Computed values

We ran DFT-PBE on PdNiGe2 (010) [Pmc2_1] (17.8 Å thick film) and found that its work function is 4.3 eV.
We ran DFT-PBE on a Zn dopant on an In site (site 2 of 2) in bixbyite diindium trioxide [Ia-3] (site fraction 1/16) and found that its net spin moment of the cell is 0.999 μB and its largest spin moment on one atom is 0.083 μB.
We ran DFT-PBE on a neutral Ba vacancy in 2H-BaCoO3 [P63/mmc] (30-atom cell) and found that its density of states within about 0.4 eV of the Fermi level is 0.408 states/eV per atom, its spin polarisation near the Fermi level is -71.21 %, its net spin moment of the cell is 7.984 μB and its largest spin moment on one atom is 0.946 μB.
When HfZrW2O10 [P1] is calculated with CHGNet 0.3.0+D3(BJ) (machine-learned potential), the volume is 13 Å³ per atom.
We ran PET-OMAD-S (machine-learned potential) on Ti substituting for Hf (site 2 of 2) in Hf2ZrSe3Te3 [P3m1] (1 in 8) (remark: doubtful: it includes the strain energy of another functional's geometry) and found that its substitution energy is 0.5 eV.
We ran DFT-PBEsol on neutral O in an interstitial position in InGa2P3 [P3m1] (24 atoms per supercell, pure elements as reference) and found that its defect formation energy is -1.6 eV.
We ran DFT-PBEsol on ZnInAl3 [P-1] and found that its density of states within about 0.4 eV of the Fermi level is 0.394 states/eV per atom.
We ran PET-OMat-S (machine-learned potential) on ordered In0.5Ga0.5P (11-20) [R-3m] (7.6 Å thick film) and found that its surface energy is 0.4 J/m².